Simulation summary

Q: What does r²SCAN molecular dynamics give for the recoil ejection of SiCl from the surface of Si(111):H (1 H per top Si) after H → Cl exchange at 2.6 sites/nm² (single trajectory, recoil energy 9.603 eV, whole SiCl group kicked along the outward surface normal, 3 Si–Si bonds to the surface, group's Si atom 2.08 Å below the topmost atom, 1.15 nm² cell, 0 K)?
A: The atomic-sphere magnetic moment of the SiCl group at t = 124.17 fs is 0.29 μ_B.